Crystal; Space group; System; Theory; Result
As1 C1 Sc3; Cmcm, No. 63; V_C[0] defect, supercell of 30 atoms; r²SCAN+SOC; electronic DOS in a window of about ±0.4 eV centered on the Fermi energy 0.704 states/eV per atom
In1 Sr6 Zn1; C2/m, No. 12; Hf_Sr defect (12-fold site), substituted fraction x = 1/24; HSE06; electronic DOS in a window of about ±0.4 eV centered on the Fermi energy 0.804 states/eV per atom
Bi3 Co2 Mn1 S6; C2/m, No. 12; -; HSE06; "electronic DOS in a window of about ±0.4 eV centered on the Fermi energy 0.204 states/eV per atom; spin polarisation near the Fermi level 37.47 %; maximum site-projected spin moment 4.031 μB"
Ti1 V5 W2; I4/mmm, No. 139; Sc_Ti defect, substituted fraction x = 1/4; r²SCAN+SOC; electronic DOS in a window of about ±0.4 eV centered on the Fermi energy 1.353 states/eV per atom